Formula	Symmetry	Theory	N(E_F) [per eV per atom]
La2Ir5B4	Fmmm	r2SCAN	0.26
Ba3Ni2Zn4	C2/m	r2SCAN	0.69
Ca2CoRhO6	P-1	r2SCAN+U	0.23
Sr2Ir3AgGe4	P-4m2	r2SCAN	0.57
Ba3Nb5O15	P4/mbm	r2SCAN	0.11
Dy3PbC	Pm-3m	r2SCAN	0.41
BaPd4P2	Cmmm	r2SCAN	0.62
Pt5Sb2	C2/c	r2SCAN	0.46
VPd9Cu2	P4/mmm	r2SCAN	1.05
Ca2Y2Rh3	R-3m	r2SCAN	0.44
Ta4Nb3Au2	C2/m	r2SCAN	0.84
Y3RhIr2Sn3	P-62m	r2SCAN	0.50
ScPdSn2	P4/mmm	r2SCAN	0.47
Pd5Zn	R32	r2SCAN	1.35
Cu2Se3S	Pm	r2SCAN	0.46
SrZn2Al	Cmcm	r2SCAN	0.35
Sc2MnC3	Pbam	r2SCAN	0.27
YCu3Zn2	P6/mmm	r2SCAN	0.51
LaNiSb	P63/mmc	r2SCAN	0.34
LaMg2Cu2	C2/m	r2SCAN	0.49
Ta6NiRu5	Immm	r2SCAN	0.80
Sr3GaAl3	C2/m	r2SCAN	0.41
Y4CuS3	Cmmm	r2SCAN	0.63
MgZn2In	P4/mmm	r2SCAN	0.30
Y3Si2	P4/mbm	r2SCAN	0.50
Y2AgAl3	Fmmm	r2SCAN	0.57
TeSe	Cmcm	r2SCAN+rVV10	0.52
MgMnTiS4	Imma	r2SCAN	0.21
HfRuSn	P-62m	r2SCAN	0.30
Zr5Ga2Si	I4/mcm	r2SCAN	0.75
Ba3Mg4Ag2	C2/m	r2SCAN	0.91
Hf2Ni3Cu4	C2/m	r2SCAN	0.36